First-principles data

- zinc-blende SiGe (F4̄3m), substitutional Cd on the Si site (Cd_Si), an ordered alloy, charge 0, spin 1, about C3v symmetry, nucleus: Cd with 4 Ge at 2.50 to 2.60 Å, part of the defect, 2.6 Å from the atom with the most spin: PBEsol on HSE06 geometries (remark: the ground state is unsure; probably depends on the cell's size; the isotropic part lacks core polarization) isotropic ¹¹¹Cd hyperfine coupling a 28.1 MHz, axial ¹¹¹Cd hyperfine coupling b (A∥ = a + 2b) 19.8 MHz